Computed values

| crystal | case | method | remark | result |
|---|---|---|---|---|
| reaction Hf(N(CH3)2)2(NH2)(Cp)* → Hf(N(CH3)2)2Cp(NH)* + H* on Hf/N-terminated HfN(100) | - | optB88-vdW//rev-vdW-DF2 | this method puts whole depositions too far uphill | reaction energy (each species adsorbed separately) -0.71 eV |
| the reaction CH3OH* + F* → CH3O* + HF* on Rh(111) precovered with 9.9 F per nm² | 1.01 nm² cell | RPBE//rev-vdW-DF2 | not checked against measurements; an adsorbed state may be short-lived | reaction energy (each species adsorbed separately) -0.36 eV |
| Cl loss from adsorbed cyclo[CH(SiCl2)CHCHCHCH] to give adsorbed cyclo[CH(SiCl)CHCHCHCH] and adsorbed Cl on Sc/Si-terminated ScSi(010) (axes ordered c < a < b) | - | r²SCAN+rVV10//rev-vdW-DF2 | not checked against measurements | reaction energy (each species adsorbed separately) -0.28 eV |
| bare β-Ga2O3(010) | reaction H2 → H* + H* (dissociative adsorption), 1.37 nm² cell | ωB97M-V//r²SCAN+rVV10 | not checked against measurements; a product with both H on O may be much lower | reaction energy (from the separated reactants to the product) -1.11 eV |
| ZnF2(110) | ligand transfer F* + NbCl5 → Cl* + NbFCl4, which hands Cl to a top Zn atom (originally bonded to 5 F), lateral cell area of 1.65 nm² | ωB97M-V//r²SCAN+rVV10 | not checked against measurements; the product has a lower form | reaction energy (from the most strongly bound state found to the separated products) 2.01 eV |
| dissociation of adsorbed CH2CHCH(CH2)O into adsorbed CH2CCH(CH2)O and H on Ir(100) | - | RPBE//rev-vdW-DF2 | not checked against measurements | reaction energy (each species adsorbed separately) -0.09 eV |
| Pt(C2H4)F5(ads) → PtF5(ads) + C2H4(ads) on Pt(111) | - | r²SCAN+rVV10//rev-vdW-DF2 | this method puts whole depositions too far uphill | reaction energy (each species adsorbed separately) -0.62 eV |
| IrCl(CO)* ⟶ IrCl* + CO* on Al/Ir-terminated IrAl(110) with an I areal density of 4.9 atoms per nm² | simulation cell of 1.02 nm² in the surface plane | rev-vdW-DF2 | this method puts whole depositions too far uphill | reaction energy (each species adsorbed separately) -0.26 eV |
| CH3NH2(ads) → CH3NH(ads) + H(ads) on Si-terminated Mo5Si3(110) | - | optB88-vdW//rev-vdW-DF2 | not checked against measurements | reaction energy (each species adsorbed separately) -0.90 eV |
| reaction Al(C2H5)2(Cp)* → Al(C2H5)(Cp)* + C2H5* on Al-terminated NiAl(100) | - | r²SCAN+rVV10//rev-vdW-DF2 | this method puts whole depositions too far uphill; an adsorbate's ring lies on the surface, and has nearly left its metal | reaction energy (each species adsorbed separately) -0.19 eV |
| reaction Al(Me-amd)Cl* → Al(Me-amd)* + Cl* on Al/Cu-terminated θ-CuAl2(101) | Me-amd: N,N'-dimethylacetamidinate | RPBE//rev-vdW-DF2 | this method puts whole depositions too far uphill | reaction energy (each species adsorbed separately) 0.09 eV |
| bare GaAs(110) | reaction Si2Cl6 → SiCl3* + SiCl3* (dissociative adsorption; SiCl3 = trichlorosilyl), 1.35 nm² cell | r²SCAN+rVV10 | not checked against measurements | reaction energy (from the separated reactants to the product) -1.36 eV |
| HCHO* → CH2* + O* on Mo(110), 1.1 C6H5CH3 per nm² precoverage | simulation cell of 1.75 nm² in the surface plane | r²SCAN+rVV10//rev-vdW-DF2 | not checked against measurements | reaction energy (each species adsorbed separately) -1.66 eV |
| reaction Al(iPr-amd)Cl* → AlCl* + iPr-amd* on Al-terminated Ni2Al3(10-11) | iPr-amd: N,N'-diisopropylacetamidinate | optB88-vdW//rev-vdW-DF2 | this method puts whole depositions too far uphill | reaction energy (each species adsorbed separately) -0.03 eV |
| dissociation of adsorbed cyclo[C(CH3)(SiI2)CHCHCHCH] into adsorbed MeCp and adsorbed SiI2 on Si-terminated HfSi(210), with axes b < c < a | - | RPBE//rev-vdW-DF2 | not checked against measurements | reaction energy (each species adsorbed separately) -1.00 eV |
| COH* ⟶ CO* + H* on the Si-terminated ZrSi2(021) surface (c < a < b) | - | RPBE//rev-vdW-DF2 | not checked against measurements | reaction energy (each species adsorbed separately) -0.88 eV |
| reaction AlH2(MeCp)* → AlH2* + (MeCp)* on Al-terminated D023-ZrAl3(110) | - | optB88-vdW//rev-vdW-DF2 | this method puts whole depositions too far uphill | reaction energy (each species adsorbed separately) 0.43 eV |
| amorphous GeSe2 | reaction Ge-Se + H2O → Ge-OH + H-Se of one molecule with one Ge-Se bond, mean over 3 typical bonds | r²SCAN+rVV10 | this method missed its lab check on reaction energies; a learned potential made the glass | reaction energy (from the free gas and the empty glass, negative if favourable) 0.38 eV |
| pristine (110) facet of rutile-phase GeO2 | etch step SF4(g) → F (on 1 Ge) + SF3 (on 1 O) (SF4 breaking its S-F bond), periodic slab with a lateral area of 1.07 nm² | HSE06-D3(BJ)//r²SCAN+rVV10 | not checked against measurements; sensitive to the slab's thickness | reaction energy (from the separated reactants to the product) -1.61 eV |
| H-covered Ge(110) | reaction GeH3(g) + H* → GeH4(g) (abstraction by a radical) at a surface Ge atom, 1.36 nm² cell | r²SCAN+rVV10 | not checked against measurements | reaction energy (from the separated reactants to the separated products) -0.58 eV; reaction energy (from the separated reactants to the adsorbed products, before desorption) -0.74 eV; desorption energy of the gaseous product 0.16 eV |
| the reaction SiH3CH3* → CH3* + SiH3* on Ni/Si-terminated NiSi(111) precovered with 8.6 CO per nm² | 1.16 nm² cell | optB88-vdW//rev-vdW-DF2 | not checked against measurements; the surface itself rearranges; the layer rearranges into a higher form than its reference, and a lower one may exist | reaction energy (each species adsorbed separately) -0.37 eV |
| amorphous GeS2 network | reaction Ge-S + NH3 → Ge-NH2 + H-S of one molecule with one Ge-S bond, one site picked for a low-lying product, d(Ge–S) = 2.42 Å, ∠Ge–S–Ge = 89°, attacked Ge bound to 2 S, leaving S to 2 Ge | rev-vdW-DF2 on r²SCAN+rVV10 geometries | the same calculation in r2SCAN+rVV10 missed its lab check on reaction energies; a learned potential made the glass; other bonds change too; includes a lasting rearrangement of the glass; the search may have missed a lower form | reaction energy (from the free gas and the empty glass, negative if favourable) 0.04 eV |
| hydroxylated hexagonal La2O3(0001) surface with 10.0 OH/nm² | reaction O-H* + TiCl4 → O-TiCl3* + HCl (first ligand exchange), 1.20 nm² slab cell | RPBE//r²SCAN+rVV10 | not checked against measurements | reaction energy (from the separated reactants to the separated products) -0.86 eV; reaction energy (from the separated reactants to the separated products, at the best site found) -0.97 eV; reaction energy (from the separated reactants to the adsorbed products, before desorption) -0.89 eV; desorption energy of the gaseous product 0.03 eV |
| CHCO* → CH* + CO* on Al/Ru-terminated RuAl(110) | - | RPBE//rev-vdW-DF2 | not checked against measurements | reaction energy (each species adsorbed separately) -1.50 eV |